{"compound": "MoSi2", "space_group": "I4/mmm", "system": "Ge randomly substituted for Si, Si-site fraction 18%, overall site fraction 12.2/100", "method": "r2SCAN on PBEsol geometries", "rough proportion of the projected density of states (PDOS) at the Fermi energy due to molybdenum [%]": 83, "rough proportion of the projected density of states (PDOS) at the Fermi energy due to silicon [%]": 12, "rough proportion of the projected density of states (PDOS) at the Fermi energy due to germanium [%]": 5}
{"compound": "gaseous IrO2(OH)2", "system": "name: dihydroxodioxoiridium", "method": "B2GP-PLYP-D3(BJ)//ωB97X-D3(BJ)", "remark": "not checked against measurements", "vertical ionization energy [eV]": 8.81, "adiabatic ionization energy [eV]": 8.86, "vertical electron affinity (VEA) [eV]": 1.87, "EA_ad [eV]": 3.34}
{"compound": "a-SiO2 (4.1 OH/nm²)", "system": "surface Si atom (bonded to 3 O, and to Si of the adsorbate; 3.4 Å below the adsorbate-free surface's top heavy atom) beside reacted SiH2 (inserted into a surface Si-O bond), surface coverage 0.69 nm⁻²", "method": "r2SCAN+rVV10", "remark": "one small patch, and a learned potential made the glass; the surface is metastable, as it has a lower form; other products may be lower", "length of the shortest silicon–oxygen bond [Å]": 1.62, "largest bond length d(Si–O) [Å]": 1.64, "silicon–silicon bond length to the adsorbed species [Å]": 2.36}
{"compound": "single Pt adatom on freestanding graphene with a trivacancy (V3)", "method": "HSE06+rVV10 on r2SCAN+rVV10 geometries", "remark": "the same calculation in r2SCAN+rVV10 missed its lab check", "E_bind at the most favourable binding site, free-atom reference, positive when bound [eV]": 8.63, "ΔE at the most stable site, relative to an adatom on the defect-free sheet [eV]": -7.03}
{"compound": "surface reaction MoO2Cl2(ads) + Al(ads) → MoO2Cl(ads) + AlCl(ads) on Mo(321)", "method": "optB88-vdW//rev-vdW-DF2", "remark": "the same calculation in rev-vdW-DF2 missed its lab check; the barrier may be too low, as DFT didn't follow the whole path", "activation energy relative to the separately adsorbed reactants [eV]": 0.62}
{"compound": "the gas-phase silylation Ru(C2H5)Cp(CO)2 + SiH4 → Ru(SiH3)Cp(CO)2 + C2H6", "method": "ωB97M-V//ωB97X-D3(BJ)", "remark": "not checked against measurements; part of the path wasn't followed, so the barrier may be higher", "ΔH‡ (298 K, singlet path, vs. separated reactants) [kJ mol⁻¹]": 155.8}
{"compound": "gaseous SiBrI3", "system": "name: bromotriiodosilane", "method": "ωB97M-V//ωB97X-D3(BJ)", "I 5p weight in the excess-electron MO of the relaxed anion [%]": 52, "Si 3s weight in the excess-electron MO of the relaxed anion [%]": 28, "Si 3p weight in the excess-electron MO of the relaxed anion [%]": 11, "Br 4p weight in the excess-electron MO of the relaxed anion [%]": 4, "RMS radius of the excess-electron orbital in the relaxed anion [Å]": 2.7}
{"compound": "bare monoclinic HfO2(001)", "system": "surface Hf atom (bonded to 5 O, and to Cl of the adsorbate; 0.8 Å below the adsorbate-free surface's top heavy atom; Hf-O 1.98 to 2.53 Å, Hf-adsorbate Cl 2.57 Å) beside reacted BCl3 (split into BCl2 (on Hf and O) and Cl (on Hf)), coverage 0.95 per nm²", "method": "HSE06 ΔSCF on r2SCAN+rVV10 geometries", "remark": "its lab check passed, but had no case like this; the surface is metastable, as it has a lower form; its calibration, in a metal, may not carry over; other products may be lower; less sure for a transition metal in a compound", "hafnium 4f7/2 ionisation energy referred to the adsorbate-free surface's vacuum level after calibration against a single measured line [eV]": 21.98}
{"compound": "cyclo[CH(SiI)CHCHCHCH]/TaSi2(10-12) adsorption system (Si-terminated surface)", "method": "optB88-vdW//rev-vdW-DF2", "remark": "the same calculation in rev-vdW-DF2 missed its lab check", "energy of formation from HI(g), SiH4(g), CH4(g) and H2(g) [eV]": 3.67}
{"compound": "α-Al2O3", "space_group": "R-3c", "system": "interstitial Mn", "method": "DD-RSH-CAM", "distance between Mn and its nearest neighbor O in the +5 charge state [Å]": 1.83, "distance between Mn and its nearest neighbor O in the +4 charge state [Å]": 1.84, "distance between Mn and its nearest neighbor O in the +3 charge state [Å]": 1.89, "distance between Mn and its nearest neighbor O in the +2 charge state [Å]": 2.02, "distance between Mn and its nearest neighbor O in the +1 charge state [Å]": 2.08, "distance between Mn and its nearest neighbor O in the -1 charge state [Å]": 2.07}
{"compound": "gas-phase dissociative ionization e⁻ + Nb(NtBu)H3 → Nb(NtBu)H2 + H⁺ + 2 e⁻", "method": "PBE0-D3(BJ)//ωB97X-D3(BJ)", "remark": "not checked against measurements", "0 K thermochemical limit for the reaction [eV]": 16.55}
{"compound": "HfZrO4", "space_group": "P-1", "system": "C on O's site, an ordered alloy, on the 2i site with 1 Hf + 2 Zr + 1 O neighbours at a mean 2.20 Å", "method": "r2SCAN with HSE06 band edges", "remark": "such peaks were too low in GaN", "emission peak energy for radiative hole capture in charge state +1 [eV]": 1.30}
{"compound": "silyl-transfer reaction AlH(CH3)2 + Si2H6 → AlH(SiH3)(CH3) + SiH3CH3 in the gas phase", "method": "ωB97X-D3(BJ)", "Al–C bond distance (reacting bond, first reactant) [Å]": 1.95, "Mayer bond order of the first reactant's reacting aluminum–carbon bond": 1.06, "Al Hirshfeld charge (first reactant) [e]": 0.55, "reacting Si–Si bond distance in reactant 2 [Å]": 2.33, "Si-Si Mayer bond order (reacting bond, second reactant)": 0.95, "Hirshfeld atomic charge of Si at the reaction center in reactant 2 [e]": 0.2}
{"compound": "wurtzite GaN", "space_group": "P63mc", "system": "Cd on Ga's site next to Si on Ga's site, net spin 1 μB at charge +1 and 0 μB at charge 0", "method": "DD-r2SCAN + one-dimensional multiphonon theory with HSE06 coupling", "remark": "from an extrapolated curve; such values missed their lab check badly, and real capture can be far faster", "direct MPE hole capture cross section at 300 K (initial charge 0) [cm²]": 1.2e-15}
{"compound": "perovskite CaTiO3 with 1 Ca vacancy and 1 O vacancy in 8 formula units", "system": "lowest arrangement found, stress-free, space group Pm, pseudocubic axes a ≤ b ≤ c", "method": "LDA", "remark": "the same calculation in r2SCAN+rVV10 missed its lab check; functionals give different space groups; the cell is polar, so this may be a frozen ferroelectric's response", "soft-mode frequency (E ∥ a) [cm⁻¹]": 98, "b-axis soft-mode frequency [cm⁻¹]": 236, "frequency of the soft mode polarized along c [cm⁻¹]": 65, "fractional soft-mode contribution to ε_ion along a": 0.22, "soft-mode fraction of the ionic dielectric tensor component ε_ion,bb": 0.27, "Δε_soft/ε_ion along c": 0.85}
{"compound": "HfSiO4", "space_group": "I41/amd", "system": "P on Si's site, charge 0, spin 1/2, about C2 symmetry, nucleus: Hf with 8 O at 2.11 to 2.27 Å, 3.5 Å from the atom with the most spin, mean of 2 alike", "method": "HSE06", "remark": "this charge is never the stable one", "∫(ρ↑ − ρ↓) dV over the atom's Voronoi cell [electrons]": 0.007, "integrated d spin density inside the atomic PAW sphere [electrons]": 0.007}
{"compound": "otherwise H-terminated Si(001)-(2×1) with rebonded SB steps", "system": "reaction CH3* + H* → CH4(g) (recombinative desorption) at the two atoms of the upper terrace's last dimer (Si-CH3 and Ge-H), cell cross-section 4.73 nm² parallel to the surface", "method": "RPBE//r2SCAN+rVV10", "remark": "r2SCAN+rVV10 missed its lab check on barriers", "activation barrier [eV]": 2.34, "reverse barrier from the adsorbed products [eV]": 1.24}
{"compound": "aqueous [Cu(C7H6N2)(OH)]", "system": "linear, singlet, ligand bound by 1 ring N, protonated at ring N; ligand, in any protonation state: benzimidazole", "method": "B3LYP-D4/C-PCM with no outer waters", "highest normal-mode frequency (harmonic) [cm⁻¹]": 3799}
{"compound": "monoclinic Ga2O3", "system": "rhenium dopant on a gallium site (Re_Ga), energetically preferred configuration in each charge state", "method": "r2SCAN", "remark": "the supercell may bias an open shell's anisotropy; not checked against measurements", "lowest eigenvalue of the elastic dipole tensor in charge state +1, with the Fermi level at the VBM (positive for lattice expansion) [eV]": 3.7, "median eigenvalue of Pij for q = +1 and EF = Ev (positive = lattice expansion) [eV]": 5.9, "elastic dipole tensor, max. principal value (q = +1, EF at VBM, > 0 for expansion) [eV]": 7.0}
{"compound": "amorphous InGaZnO4 (cooled at 3 K/ps)", "system": "In atom (neighbours O at 2.10, 2.12, 2.16, 2.23, 2.24 and 2.41 Å; nearest metal Zn at 2.95 Å; 4.71 Å from the defect) at an O vacancy (charge +1; the missing O was bonded to 1 Ga and 3 Zn; nearest metals Ga at 1.8 Å, Zn at 2.1 Å, Zn at 2.9 Å, Zn at 3.1 Å and Ga at 3.3 Å)", "method": "LAK on r2SCAN geometries", "remark": "a learned potential made the glass; it may ionize in a larger cell; this form is never the stable one in HSE06", "s-orbital spin population in the atom's PAW sphere [electrons]": 0.002, "on-site p spin magnetisation within the PAW radius [electrons]": 0.001, "on-site d spin population (PAW sphere) [electrons]": 0.000}
{"compound": "silicon dangling bond with two Si neighbors and one O neighbor, near the interface of a Hf0.5Zr0.5O2/SiO2 bilayer on Si(001)", "system": "0.6 Å into the Si from interface 1, the upper (001) face of Si against SiO2, total charge 0, reaction: Si• + H2 → Si-H + H", "method": "RPBE", "remark": "one path at one site in one model; the released atom ends up bonded, not free; the same calculation in HSE06 missed its lab check", "initial-state energy on the reaction path, measured from the bare neutral dangling bond and isolated H2 [eV]": 0.39, "ΔETS vs. DB⁰ + H2(g) [eV]": 1.18, "relative energy of the final state (zero: separated neutral dangling bond and H2 gas molecule) [eV]": 0.60, "ΔE of reaction, isolated reactants to isolated products [eV]": 1.26}
{"compound": "wurtzite AlN", "space_group": "P63mc", "system": "Mg on Al's site, charge 0, spin 1/2, about C3v symmetry, nucleus: Al with 4 N at 1.89 to 1.90 Å, 2.87 Å from the atom with the most spin", "method": "HSE06", "remark": "rough, as it's sensitive to the k-mesh; the isotropic part lacks core polarization", "a_iso(²⁷Al) [MHz]": 8.04, "axial hyperfine coupling constant b of ²⁷Al with A∥ = a + 2b [MHz]": 0.43}
{"compound": "H/Si(100)-(2×1) at one H per dimer atom", "system": "reaction [C4H10O3P]* + Ru(tmm)(CO)3 → [C4H10O3P]Ru(tmm)(CO)2* + CO (Ru(tmm)(CO)3 = tricarbonyl(trimethylenemethane)ruthenium) at a full inhibitor layer of butylphosphonic acid (bound by BuPO3H2 + H* → PC4H10O3* + H2; 5.1 per nm²), at a gas pressure of 10 Pa, in a 1.18 nm² simulation cell", "method": "transition-state theory on optB88-vdW//r2SCAN+rVV10", "remark": "not checked against measurements; from a constrained structure, not a true saddle; the final products' energy is unknown; with estimated vibrations", "base-10 logarithm of the per-site net rate in s⁻¹ at 150 °C, assuming no competing reactions": -63.8, "base-10 logarithm of the per-site net rate in s⁻¹ at 250 °C, assuming no competing reactions": -51.5, "base-10 logarithm of the per-site net rate in s⁻¹ at 350 °C, assuming no competing reactions": -43.1}
{"compound": "amorphous In-Ga-Zn oxide (In:Ga:Zn = 2:1:1)", "system": "O atom (bonded to 2 In and 1 Ga; 3.53 Å from the defect) at an O vacancy holding one H (charge -1; as H on metal; the missing O was bonded to 4 In; nearest metals In at 1.9 Å, In at 2.4 Å, In at 2.7 Å, In at 2.9 Å and In at 3.5 Å)", "method": "HSE06 on r2SCAN geometries", "remark": "such values missed their lab check; a learned potential made the glass; it may ionize in a larger cell; metals trap two of the electrons, and in HSE06 such forms are almost never as stable as charge +1", "¹⁷O C_Q [MHz]": 5.20}
{"compound": "bare Ru(0001)", "system": "As atom (bonded to 3 H, and to Ru of the surface) of intact adsorbed AsH3, coverage 0.99 per nm²", "method": "r2SCAN+rVV10", "remark": "at best metastable, as a reacted form is lower", "d_As-H [Å]": 1.51, "bond length between adsorbate As and surface Ru [Å]": 2.42, "height z (z = 0 at the top heavy atom of the adsorbate-free surface) [Å]": 2.5}
{"compound": "gaseous CoCl2(CO)", "method": "ωB97M-V//PBE0-D3(BJ)", "remark": "a ground state's spin is unsure", "energy of the broken-symmetry doublet relative to the quartet [kJ mol⁻¹]": 52.8}
{"compound": "TiCl4 adsorbed on the N/Ti termination of TiN(100)", "method": "rev-vdW-DF2", "remark": "this method missed its lab check on binding energies", "free energy of adsorption with harmonic vibrational contributions at 200 °C and 10 Pa [eV]": -2.41, "free energy of adsorption with harmonic vibrational contributions at 300 °C and 10 Pa [eV]": -2.13, "free energy of adsorption with harmonic vibrational contributions at 400 °C and 10 Pa [eV]": -1.84}
{"compound": "the gas-phase dissociation CF2CFCF2 → C2F3 + CF2", "system": "parent molecule: pentafluoroallyl radical", "method": "PBE0-D3(BJ)//ωB97X-D3(BJ)", "remark": "not checked against measurements", "bond dissociation energy at 0 K [eV]": 3.57}
{"compound": "amorphous GaZnO_x (Ga/Zn = 5/1)", "system": "Ga atom (neighbours O at 1.83, 1.89 and 1.90 Å; nearest metal Ga at 3.22 Å; 1.85 Å from the defect) with the most spin in its sphere at an O vacancy (charge +1; the missing O was bonded to 1 Ga and 2 Zn; nearest metals Ga at 1.9 Å, Zn at 2.3 Å, Zn at 2.5 Å, Ga at 3.3 Å and Ga at 3.5 Å)", "method": "HSE06 on r2SCAN geometries", "remark": "not checked against measurements; a learned potential made the glass; this method's Ga and In couplings were 30 to 70% too small in two measured radicals; the isotropic part lacks core polarization; this form is never the stable one in HSE06", "⁶⁹Ga isotropic hyperfine coupling constant [MHz]": 2472, "smallest-magnitude principal value of the ⁶⁹Ga hyperfine tensor [MHz]": 2400, "principal ⁶⁹Ga HFCC (middle in magnitude) [MHz]": 2401, "principal value of A(⁶⁹Ga) with the largest magnitude [MHz]": 2616}
{"compound": "a free-standing (001) film of 6 cation layers cut from polar orthorhombic (Pca21) ZrO2", "system": "polar axis c, with 2 × (F⁻ added on the positive face and O replaced by F on the negative face) per 27 Å² cell, faces named by its polarization as cut", "method": "r2SCAN+rVV10", "remark": "not checked against measurements; the film left that phase as it relaxed, and what it became depends on the search", "avg. F bond length (F CN = 2, positive polar face) [Å]": 2.15, "mean net Bader charge of F coordinated to 2 metal atoms at the positive polar face [e]": -0.76, "avg. O bond length (O CN = 2, positive polar face) [Å]": 1.97, "mean net Bader charge of O coordinated to 2 metal atoms at the positive polar face [e]": -1.23, "avg. O bond length (O CN = 3, positive polar face) [Å]": 2.11, "mean net Bader charge of O coordinated to 3 metal atoms at the positive polar face [e]": -1.31}
{"compound": "breaking of the Ge-Sn bond in a cluster model of GeSn, GeH2(OH)-SnH3, on reaction with HF in the aqueous phase", "system": "with 3 extra explicit water molecules and 1 M etchant, via an associative route", "method": "LC-ωPBE-D3(BJ)/SMD//B3LYP-D4", "remark": "this method missed its lab check", "Gibbs free energy of association of the separated reactants into the reactant complex at 25 °C [kJ mol⁻¹]": 14.9, "ΔG_TS1 vs. isolated reactants (Ge–F bond making plus 4 H transfers, T = 25 °C) [kJ mol⁻¹]": 63.2, "Gibbs energy change from the separated reactants to the first intermediate (adduct) at 25 °C [kJ mol⁻¹]": 12.1, "G_rel of transition state 2 (H transfer and Ge–Sn bond rupture, 25 °C, zero at the isolated reactants) [kJ mol⁻¹]": 122.0, "second-intermediate free energy referenced to the free reactants (bond broken, entering group bonded to the centre, 25 °C) [kJ mol⁻¹]": 125.3, "Gibbs free energy of TS3 (H transfer) relative to the separated reactants at 25 °C [kJ mol⁻¹]": 124.5}
{"compound": "Si2ON2", "space_group": "Cmc21", "system": "Sb on Si's site, with the pure elements as reservoirs", "method": "r2SCAN with HSE06 band edges + a polaron self-interaction correction", "remark": "not converged with the cell's size; not checked against measurements", "formation energy with the Fermi level at midgap [eV]": 6.66, "ground-state defect charge for EF − EV = Eg/2 [e]": 0.00}